| formula | space group | case | theory | remark | result |
|---|---|---|---|---|---|
| CuZrBr6 | C2 | neutral point defect V_Zr, 32-atom cell | r2SCAN+D3(BJ)-ATM | - | net magnetic moment of the simulation cell (spin only) 1.999 μ_B; largest atomic spin magnetic moment 0.479 μ_B |
| SrCO3 | Ama2 | point defect B_C, 1 in 6 | mBJ | - | net magnetic moment of the simulation cell (spin only) 1 μ_B; largest atomic spin magnetic moment 0.450 μ_B |
| Cd2ZnSSe2 | Pm | neutral Cd vacancy (site 1 of 4), 48-atom cell | MS0 | doubtful: the moment doesn't fit the electron count, so bands are partly filled on this k-mesh | net magnetic moment of the simulation cell (spin only) 1.398 μ_B; largest atomic spin magnetic moment 0.227 μ_B |
| YVO4 | Cmcm | Hf substituting for Y, 1 in 6 | PBEsol+U | - | net magnetic moment of the simulation cell (spin only) 0.978 μ_B; largest atomic spin magnetic moment 0.398 μ_B |
| brownmillerite-type Sr2In2O5 | - | point defect K_Sr, 25% K | DFT-PBEsol | doubtful | net magnetic moment of the simulation cell (spin only) 0.499 μ_B; largest atomic spin magnetic moment 0.168 μ_B |
| NbMnPt14 | P4/mmm | neutral Pt vacancy (site 5 of 5), 32-atom cell | DFT-PBEsol | doubtful | net magnetic moment of the simulation cell (spin only) 7.764 μ_B |
| thortveitite (Sc2Si2O7) | C2/m | point defect Fe_Sc, 1 in 8 | r2SCAN+rVV10 | - | net magnetic moment of the simulation cell (spin only) 5 μ_B; largest atomic spin magnetic moment 4.114 μ_B |
| LiCd2InTe4 | I-42m | point defect Sn_In, 1 in 4 | mBJ | doubtful | net magnetic moment of the simulation cell (spin only) 0.496 μ_B; largest atomic spin magnetic moment 0.070 μ_B |
| tetragonal SiS2 | I-42d | Sb substituting for Si, 1 in 8 | mBEEF | - | net magnetic moment of the simulation cell (spin only) 0.997 μ_B; largest atomic spin magnetic moment 0.132 μ_B |
| Co4Pt5 | I4/mmm | Au substituting for Pt (next to 8 Co and 4 Pt), 1 in 15 | DFT-PBEsol | doubtful | net magnetic moment of the simulation cell (spin only) 27.98 μ_B |
| GdVO4 | I41/amd | Si substituting for O, 12.5% Si | PBEsol+SOC | - | net magnetic moment of the simulation cell (spin only) 15.91 μ_B; largest atomic spin magnetic moment 6.743 μ_B; largest magnitude of the atomic orbital moment μ_L 0.041 μ_B |
| B-Ta2O5 | - | point defect Se_Ta, 1 in 12 | TASK | - | net magnetic moment of the simulation cell (spin only) 1.002 μ_B; largest atomic spin magnetic moment 0.208 μ_B |